DFT results

rhombohedral CrIn3Na3O8 [R-3m, #166]; r2SCAN+U; Na-site V_zz -0.89 ×10²¹ V/m²; asymmetry parameter η of the Na EFG tensor 0.06; magnitude of C_Q(Na) 2.25 MHz; highest-frequency Na NQR line 1.13 MHz; In-site V_zz 8.50 ×10²¹ V/m²; asymmetry parameter η of the In EFG tensor 0.10
monoclinic As4Ca2HfSc [P2/m, #10]; r²SCAN; absorptive part of the interband relative permittivity at 3 eV 5.4; absorptive part of the interband relative permittivity at 5 eV 10
trigonal As4Ca3Pd2Rh2 [P-3m1, #164]; r²SCAN (remark: metallic, and in good metals electrons carry most of the heat); K/μ 2.53; longitudinal elastic wave velocity (v_l) 4.55 km s⁻¹; shear wave velocity 2.31 km s⁻¹; average sound velocity 2.59 km s⁻¹; Debye temperature θ_D 282 K; minimum phonon thermal conductivity 0.68 W m-1 K-1
WMn8Ru3 [P3m1]; r²SCAN; DOS at E_F 0.79 per eV per atom
Rb2K2OAt2 [I4/mmm]; r2SCAN+rVV10; average volume per atom 37.5 A^3/atom
KTlHg2Cl8 [P-1]; r2SCAN+rVV10; calculated E_gap 2.26 eV
La2Pd2SnP [P-6m2]; r²SCAN; B_0 88 GPa
orthorhombic AgCrS2Se2Sn [Imm2, #44]; r²SCAN; 4d-projected electron count per Ag site in the occupied bands 9.8; silver 4d band centre (filled states only, valence band top at zero) -3.41 eV; 3d-projected electron count per Cr site in the occupied bands 4.7; chromium 3d band centre (filled states only, valence band top at zero) -2.30 eV; 5s-projected electron count per Sn site in the occupied bands 1.3; tin 5s band centre (filled states only, valence band top at zero) -7.98 eV